First-principles data

compound & system & method & remark & result \\
\hline
H at the Σ13 (31-40)[0001] symmetric tilt grain boundary in hcp Ru & one solute atom per 0.83 nm² & DFT-r2SCAN & only its sign was checked against measurements; the host has moments that may be an artifact & Rice-Wang change in the work of separation per solute atom (negative if embrittling) (solute left where the cleavage finds it) -0.62 eV; change in the work of separation per area (solute left where the cleavage finds it) -0.12 J/m² \\
silicon at the Σ9 (114)[1$\bar{1}$0] symmetric tilt grain boundary in bcc molybdenum & one solute atom per 0.84 nm² & DFT-r2SCAN & only its sign was checked against measurements & Rice-Wang change in the work of separation per solute atom (negative if embrittling) (solute left where the cleavage finds it) -0.45 eV; change in the work of separation per area (solute left where the cleavage finds it) -0.09 J/m² \\
Zn segregated at the Σ9 (221)[1$\bar{1}$0] symmetric tilt grain boundary in fcc Cu & one solute atom per 0.77 nm² & RPBE & only its sign in r2SCAN was checked against measurements & Rice-Wang change in the work of separation per solute atom (negative if embrittling) (solute left where the cleavage finds it) -0.16 eV \\
substitutional Cu at the Ru site of the Σ5 (310)[001] symmetric tilt grain boundary in CsCl-type RuAl & one solute atom per 0.84 nm² & RPBE & not checked against measurements & Rice-Wang change in the work of separation per solute atom (negative if embrittling) (solute at its most stable site on either fracture surface) -0.66 eV \\
Cl substituting for Ni at the Σ9 (221)[1$\bar{1}$0] symmetric tilt grain boundary in CsCl-type NiAl & one solute atom per 0.74 nm² & DFT-PBEsol & not checked against measurements; the fracture surfaces are metastable; a lower, rearranged form isn't counted; the cut leaves faces that lie above the crystal's plain ones & Rice-Wang change in the work of separation per solute atom (negative if embrittling) (solute left where the cleavage finds it) -4.35 eV \\
Th at the Σ7 (321)[-111] symmetric tilt grain boundary in fcc Ir & one solute atom per 0.83 nm² & RPBE & only its sign in r2SCAN was checked against measurements & Rice-Wang change in the work of separation per solute atom (negative if embrittling) (solute left where the cleavage finds it) -2.26 eV \\